In-Ga-O in the amorphous phase (In:Ga at. ratio 1:5), Ga atom (neighbours O at 1.84, 1.85 and 1.88 Å; H at 1.66 Å; nearest metal Ga at 3.10 Å; 1.66 Å from the defect) at an O vacancy holding one H (charge +1; as H on metal; the missing O was bonded to 3 Ga; nearest metals Ga at 1.7 Å, Ga at 2.1 Å, Ga at 2.2 Å, Ga at 3.4 Å and Ga at 3.6 Å) by r2SCAN (remark: not checked against measurements; a learned potential made the glass; the structure isn't a minimum in HSE06; without the cell's charged background, about 0.2 eV higher per unit of positive charge; with the core hole its sign may differ) → Ga 1s binding energy shift without final-state effects, relative to the Ga average in the defect-free film 0.87 eV, change in the atom's initial-state Ga 1s binding energy on introducing the defect 1.01 eV